Within PET-MAD-S 1.6+D3(BJ) (machine-learned potential), LiZnCl3 (Cmc2_1) (remark: without LO-TO splitting) is found to have a maximum zone-center phonon frequency (no LO-TO splitting) of 332 1/cm. Within r²SCAN, ordered YSb0.2P0.8 (Immm) (under +2.25% shear between [010] and [001]) (remark: without LO-TO splitting) is found to have a maximum zone-center phonon frequency (no LO-TO splitting) of 307 1/cm. Within HSE, HgBe3Se4 (P-43m) (remark: without LO-TO splitting) is found to have a maximum zone-center phonon frequency (no LO-TO splitting) of 522 1/cm. MgIn2Se4 (I-42m) (+1.6% biaxial strain in the (110) plane) was studied in HSE (remark: without LO-TO splitting), where its maximum zone-center phonon frequency (no LO-TO splitting) equals 271 1/cm.